Simulation summary

Ti2Pd2InBi in I-42d, (110) surface, 8.8 Å film / MS1 (remark: doubtful: it includes the strain energy of another functional's geometry) / γ<sub>surf</sub> 1.53 J/m^2
PdNiIn3 in P-3m1, (11-20) surface, 4.4 Å film / DFT-HSE06 (remark: doubtful: it includes the strain energy of another functional's geometry) / γ<sub>surf</sub> 0.95 J/m^2
cubic CaLaCuGa in F-43m, (110) slab, 7.7-Å-thick slab / PET-MAD-S 1.6 (machine-learned potential) / γ<sub>surf</sub> 0.80 J/m^2
Ag4Zn5Al in P4/mmm, (110) surface, 3.9 Å film / DFT-HSE06 (remark: doubtful: it includes the strain energy of another functional's geometry) / γ<sub>surf</sub> 0.87 J/m^2
tetragonal Mg<sub>2</sub>AgGaSe<sub>4</sub> in I-42m, (100) slab, 6.0-Å-thick slab / DFT-PBEsol / γ<sub>surf</sub> 0.69 J/m^2
SmPtSi in I41md, (100) surface, 4.2 Å film / SevenNet-0 (machine-learned potential) / γ<sub>surf</sub> 1.17 J/m^2
orthorhombic PtGeS in Pca2<sub>1</sub>, (010) slab, 11.8-Å-thick slab / PET-OMat-S+D3(BJ) (machine-learned potential) / γ<sub>surf</sub> 1.83 J/m^2
SrGaP in Pnma, (110) surface, 7.7 Å film / DFT-PBEsol / γ<sub>surf</sub> 0.83 J/m^2
trigonal Ta<sub>2</sub>Nb<sub>2</sub>CN in P3m1, (11-20) slab, 6.2-Å-thick slab / DFT-r2SCAN / γ<sub>surf</sub> 3.19 J/m^2
Pd3Au3Ga2 in P-62m, (10-10) surface, 6.1 Å film / DFT-HSE06 (remark: doubtful: it includes the strain energy of another functional's geometry) / γ<sub>surf</sub> 1.12 J/m^2
V2Ru in P-3m1, (10-10) surface, 10.7 Å film / DFT-HSE06 (remark: doubtful: it includes the strain energy of another functional's geometry) / γ<sub>surf</sub> 2.96 J/m^2
RbAu2PSe4 in I222, (010) surface, 8.0 Å film / GAM (remark: doubtful: it includes the strain energy of another functional's geometry) / γ<sub>surf</sub> 0.08 J/m^2
half-Heusler ZrNiGe in F-43m, (110) slab, 8.2-Å-thick slab / MACE-MPA-0 (machine-learned potential) / γ<sub>surf</sub> 1.85 J/m^2
tetragonal FeNi<sub>5</sub> in P4/mmm, (110) slab, 5.2-Å-thick slab / DFT-HSE06 (remark: doubtful: it includes the strain energy of another functional's geometry) / γ<sub>surf</sub> 1.55 J/m^2
tetragonal BaCo<sub>2</sub>Ge<sub>2</sub> in I4/mmm, (100) slab, 9.9-Å-thick slab / SevenNet-0 (machine-learned potential) / γ<sub>surf</sub> 0.83 J/m^2
monoclinic La<sub>2</sub>PdZn in P2<sub>1</sub>/m, (110) slab, 10.6-Å-thick slab / DFT-PBEsol / γ<sub>surf</sub> 1.12 J/m^2